Simulation summary

NiAgF2 [R-3m], (11-20) surface, 5.8 Å film by HSE06 hybrid DFT → highest spin moment of any atom 1.785 μB
Ag2CrGaF8 [Cmmm] by SCAN+rVV10 → highest spin moment of any atom 2.834 μB
VSe2 [P-6m2] by HISS → highest spin moment of any atom 1.362 μB
cesium sodium iron chloride double perovskite [Fm-3m], (110) surface, 7.3 Å film by DFT (PBEsol) → highest spin moment of any atom 3.833 μB
Ti2TaNb3Mn6 [I4mm] by DFT (PBEsol) (remark: doubtful) → highest spin moment of any atom 0.131 μB
BaH4O2Br2 [C2/c], N_{O} center, 1 in 16 by r2SCAN+D3(BJ) (remark: doubtful: the result may have an error that comes from the set-up or the analysis) → highest spin moment of any atom 0.302 μB
Hf2Pt2AlSb [Fdd2], neutral V_{Hf} center, 24-atom cell by GAM → highest spin moment of any atom 0.001 μB
CsCrSe2 [R-3m], (11-20) surface, 5.8 Å film by r2SCAN+rVV10 → highest spin moment of any atom 3.248 μB
NdSeF [P4/nmm], (100) surface, 8.0 Å film by DFT (PBEsol) → highest spin moment of any atom 3.010 μB
Ta8Pd, thin (100)-oriented layer, about 10 Å thick, with Ti for the outermost Ta by DFT (PBEsol) (remark: doubtful) → highest spin moment of any atom 0.156 μB
CaFeGe2O6 [C2/c], (001) surface, 10.4 Å film by BLYP → highest spin moment of any atom 3.627 μB
neodymium monophosphide (NdP) [Fm-3m] by r2SCAN meta-GGA → highest spin moment of any atom 3.037 μB; vs experimental value: ordered moment = 1.8 μB (cubic, for Nd, 4.2 K)